* Li4BaAs2 (space group R-3m): mBJ electron band mass 0.51 m0
* delafossite copper indium oxide, shear strain of +2.4% between the [11-20] and [1-100] directions: HISS lowest zone-center optical phonon frequency (negative if imaginary) 128.2 cm^-1
* Na2AgCl3 (space group Immm): PBEsol arithmetic mean of the Voigt and Reuss shear moduli 12.79 GPa, E_Hill 34.01 GPa, ν_VRH 0.330, polycrystalline P-wave velocity 3.856 km s⁻¹, vt (polycrystal) 1.945 km s⁻¹
* ordered Y2P0.5As0.5Bi (space group P2/m): PBEsol heat of formation -1.3 eV per atom
* LuIn2Al (space group P4/mmm): optB88-vdW heat of formation -0.3 eV per atom
* SnB2TiS6 (space group R-3), (0001)-plane biaxial strain: +1%: r²SCAN lowest zone-center optical phonon frequency (negative if imaginary) 47.69 cm^-1
* Ca6SnS8 (space group Fm-3m): HSE06 theoretical energy band gap 2.2 eV
* Ru5Pb3 (space group Cmmm): PET-OMat-S (machine-learned potential) lowest zone-center optical phonon frequency (negative if imaginary) 48.20 cm^-1
* ordered ZnS0.25Se0.75 (space group I-42m), under uniaxial strain of +1% in the [001] direction: WC theoretical Eg (direct) 1.296 eV
* Ca3GeO5 (space group P-43m): PBEsol directionally averaged hole effective mass (harmonic mean) 2.024 m0, arithmetic mean of the Voigt and Reuss shear moduli 31.05 GPa, E_Hill 84.63 GPa, elastic constant C11 126.3 GPa, elastic constant C12 90.86 GPa
* ordered Cd0.25Zn0.25Hg0.5S0.25Te0.75 (space group Amm2), (001)-plane biaxial strain: -2.4%: r²SCAN a-axis length 4.335 Å, unit-cell edge length b 8.683 Å, c 12.98 Å, D_calc 6.756 g cm⁻³, average nearest-neighbor distance ⟨dNN⟩ 2.599 Å, shortest Te–X distance (X in the first shell) 2.602 Å
* AgAuAl2O4 (space group P-6m2), under uniaxial strain of +1% in the [0001] direction: HSE06 theoretical Eg (direct) 2.845 eV